DFT results

formula & case & method & remark & result \\
\hline
interstitial hydrogen close to the interface of SiO2 with the (11-20) face of 4H-SiC & 1.5 Å into the 4H-SiC from interface 1, bonded to 1 C + 1 Si at charge +1, bonded to 2 Si at charge -1 & TASK & one site in one model; a metastable level in HSE06; the same calculation in HSE06 missed its lab check & transition level above valence band of 4H-SiC (+1/0) 2.03 eV; transition level above valence band of 4H-SiC (0/-1) 1.32 eV \\
interstitial carbon close to the interface of Al2O3 with the (0001) face of 4H-SiC & 1.1 Å into the amorphous Al2O3 from interface 1, the Si face, (0001), of 4H-SiC against Al2O3, bonded to 1 Al + 2 O at charge +2, bonded to 3 Al + 1 O at charge -2 & HSE06 & one site in one model; includes a wider rearrangement of the stack; the defect moves or rebonds away from this site; not converged with the cell's size; its depth differs with its charge; this method missed its lab check & transition level above valence band of 4H-SiC (0/-2) 2.22 eV; transition level below conduction band of 4H-SiC (0/-2) 0.92 eV; transition level above valence band of amorphous Al2O3 (0/-2) 3.93 eV; transition level below conduction band of amorphous Al2O3 (0/-2) 1.51 eV \\